| Crystal | Symmetry | System | Method | Result | measured |
|---|---|---|---|---|---|
| α-Fe | - | - | r²SCAN | mean density of states in a window of roughly ±0.2 eV centred on EF 0.705 states/eV per atom; mean magnitude of the group velocity on the Fermi surface 4.431 10⁵ m/s; spin polarization near EF -48.58 %; highest spin magnetic moment among all atomic sites 2.672 μ_B | ordered moment = 2.18 μB (for Fe, spin moment, 3d plus 4s, neutron diffraction) |
| hcp Hf | - | (101̄0) slab, 8.3 Å thick | r²SCAN | mean density of states in a window of roughly ±0.2 eV centred on EF 1.337 states/eV per atom | - |
| Pr | Fm-3m | - | GGA-PBE | mean density of states in a window of roughly ±0.2 eV centred on EF 6.709 states/eV per atom; mean magnitude of the group velocity on the Fermi surface 1.223 10⁵ m/s; spin polarization near EF 85.68 %; highest spin magnetic moment among all atomic sites 2.793 μ_B | Pr (α-dcph, P63/mmc): ordered moment = 0.36 μB (for Pr) |
| fcc Ru | - | (111) slab, 6.5 Å thick | revPBE | mean density of states in a window of roughly ±0.2 eV centred on EF 0.946 states/eV per atom | - |